{"formula": "Ga3P2Sb", "sg": "I-4m2", "xc": "PBEsol", "lowest zone-centre optic mode frequency (negative when imaginary) [1/cm]": 60.32, "direction-averaged lattice contribution to the thermal conductivity at 300 K [W/(m·K)]": 20.36, "lattice thermal conductivity perpendicular to the c axis at 300 K [W/(m·K)]": 24.42, "isotopically pure lattice thermal conductivity κ_pure at 300 K, averaged over x, y and z [W/(m·K)]": 21.04}
{"formula": "carborundum", "sg": "P3m1", "case": "biaxial ε∥ = -0.75%, (0001) plane", "xc": "PBE", "calculated Eg (direct) [eV]": 2.214, "observed": "unstrained SiC (3C, F-43m): smallest direct gap = 6.0 eV (298 K)"}